Calculated properties

## CsRbGeCl4 in I4mm, +2% uniaxial strain along [110], other dimensions held
HSE06 results
remark: without LO-TO splitting
ω_max(Γ): 213 cm-1

## Lu2Se3 in P21/m
r2SCAN results
remark: without LO-TO splitting
ω_max(Γ): 221 cm-1

## cesium yttrium mercury bromide CsYHgBr6 in P312, at 2 gigapascals
r2SCAN results
remark: without LO-TO splitting
ω_max(Γ): 208 cm-1

## Ac4N2Se3 in C2/m
HSE06 results
remark: doubtful: it relaxed to a cell whose proportions differ from the given one's by over 8%; without LO-TO splitting
ω_max(Γ): 535 cm-1